crystal & case & functional & remark & shortest F_ads–Hf_surf bond distance [Å] & shortest H_ads–O_surf bond distance [Å] \\
\hline
HF on fluorinated m-HfO$_{2}$(001) (7.6 bridging F/nm²) & coverage 0.95 per nm², reacted: split into F (on Hf) and H (on O), 1 F-H bond opened & r²SCAN+rVV10 & one of several forms of this termination; the surface is metastable, as it has a lower form & 1.92 & 0.96 \\